With r2SCAN+rVV10, we obtain for a capacitor at V = 0 (film: wurtzite AlN (0001), both electrodes: CoSi₂ (001) with Co termination) (8 cation planes thick, fluorite-type CoSi2 strained to fit the film, abrupt single-domain model, at the interface that the polarization points away from) (remark: not checked against measurements; an electrode reconstructed) a N(film)–Co(electrode) contacts per unit interface area of 12.0 per nm², a smallest interatomic separation between film-side N and electrode-side Co of 1.88 Å, an average length of interfacial contacts between N atoms of the film and Co atoms of the electrode of 2.12 Å, an Al(film)–Co(electrode) contacts per unit interface area of 16.8 per nm², a smallest interatomic separation between film-side Al and electrode-side Co of 2.58 Å and an average length of interfacial contacts between Al atoms of the film and Co atoms of the electrode of 2.74 Å.